rock-salt NaCl was studied in DFT-LDA, where its calculated lowest direct band-gap energy E_dir equals 4.988 eV. Experiment gives it a band gap of 9.0 eV (approximate, optical absorption).
Within MACE-MPA-0 (machine-learned potential), Be3MgO4 (space group Pm) is found to have an atomic volume of 8.3 A^3/atom.
As1 Ga1 In1 Sb1 (space group R3m, rhombohedral) was studied in DFT-LDA (remark: without LO-TO splitting), where its ω_max(Γ) equals 247 cm⁻¹.
In2 O3 (space group R-3c, rhombohedral) (on the lattice of Ti2O3) was studied in DFT (PBEsol), where its average distance from each atom to its closest neighbor equals 1.969 Å and its ⟨d⟩ from the In site to its 6 NNs equals 2.038 Å.
TiTaW2Mo4 (space group P4/mmm) was studied in DFT (PBEsol), where its density of electronic states g(E) within roughly 0.2 eV on either side of the Fermi level equals 0.573 states/eV per atom, its Hill shear modulus equals 113.1 GPa, its VRH-averaged elastic modulus E equals 296.7 GPa, its second-order elastic constant C11 equals 402.1 GPa, its second-order elastic constant C12 equals 214.8 GPa and its second-order elastic constant C13 equals 170.8 GPa.
Within DFT (PBEsol), Ag2 Bi1 P1 Sr1 (space group I4mm, tetragonal) is found to have a density of electronic states g(E) within roughly 0.2 eV on either side of the Fermi level of 0.431 states/eV per atom.
Within r2SCAN meta-GGA, Zr4Al3C6 (space group P63/mmc) (+3% uniaxial strain along [0001], other dimensions held) is found to have an average distance from each atom to its closest neighbor of 2.187 Å, a shortest C nearest-neighbour distance of 1.933 Å and a first-shell C bond distance (max.) of 2.425 Å.
Within SevenNet-l3i5 (machine-learned potential), O3 Pb1 Sn2 (space group P2_1/m, monoclinic) is found to have a heat of formation of -1.25 eV/atom.
PdAu3Cu (space group P3m1) was studied in PET-OMat-S (machine-learned potential), where its lowest zone-center optical phonon frequency (negative if imaginary) equals 53.98 cm⁻¹.
GeCO4 (space group Cc) (on the lattice of SnCO4) was studied in DFT-LDA, where its calculated band-gap energy equals 2.49 eV.
TiCd (space group R-3m) was studied in DFT (PBEsol), where its density of electronic states g(E) within roughly 0.2 eV on either side of the Fermi level equals 0.826 states/eV per atom, its mean magnitude of the group velocity on the Fermi surface equals 3.027 10⁵ m/s and its total energy with respect to the P4/nmm structure equals 163.3 meV/atom.
Within DFT-LDA, ordered Hf0.5Zr0.5Se2 (space group Pmmn, orthorhombic) is found to have a calculated band-gap energy of 0.15 eV.
Ag1 Bi1 Cu1 Pd1 (space group P3m1, trigonal) (on the lattice of PdAgCuIn) was studied in LAK, where its density of electronic states g(E) within roughly 0.2 eV on either side of the Fermi level equals 0.299 states/eV per atom.
O6 Pb1 Sr1 Ti2 (space group P4/mmm, tetragonal) was studied in r2SCAN meta-GGA (remark: doubtful), where its CBM effective mass equals 0.66 mₑ.
Se8 Ti1 V2 W1 (space group C2/m, monoclinic) was studied in r2SCAN+rVV10, where its density of electronic states g(E) within roughly 0.4 eV on either side of the Fermi level equals 0.440 states/eV per atom, its electron spin polarization in an energy window around E_F equals 60.68 % and its largest local magnetic moment (spin contribution) equals 1.768 Bohr magnetons.
Within PBE+U, Ca2 Co1 Lu1 O5 (space group Ima2, orthorhombic) is found to have a magnetic moment per atom of 0.00 μB per atom.
Within DFT (PBEsol), ordered AlP0.2As0.8 (space group R3m, rhombohedral) (+1% biaxial strain in the (0001) plane, other dimensions held) is found to have a calculated lowest direct band-gap energy E_dir of 1.847 eV.
Within MACE-MPA-0 (machine-learned potential), ordered CuS0.5Se0.5 (space group P3m1, trigonal) is found to have a K_0 of 66 GPa.
Within HSE03, O6 Pb1 Sn1 Sr1 Ti1 (space group Pmm2, orthorhombic) is found to have a calculated band-gap energy of 3.91 eV.
Within DFT (PBEsol), B2 CdAg (on the lattice of MgAg) is found to have an average distance from each atom to its closest neighbor of 2.843 Å and a ⟨d⟩ from the Cd site to its 8 NNs of 2.843 Å.
Within DFT (PBE), Li3 O4 V1 (space group Pmn2_1, orthorhombic) (-0.8% uniaxial strain along [010]) is found to have a strain energy of 0.211 meV/atom and a uniaxial stress (tension positive) of -0.717 GPa.
Within PBEsol+D3(BJ), Cl2 Cu1 (space group P4/mmm, tetragonal) is found to have a mean magnitude of the group velocity on the Fermi surface of 4.196 10⁵ m/s.
Within PBE+D3(BJ), Ba3Cd2Bi3 (space group P-4m2) is found to have a density of electronic states g(E) within roughly 0.2 eV on either side of the Fermi level of 0.349 states/eV per atom.
O12 Pb3 Sn3 W1 (space group R3, rhombohedral) was studied in HSE06@PBE, where its calculated band-gap energy equals 3.54 eV.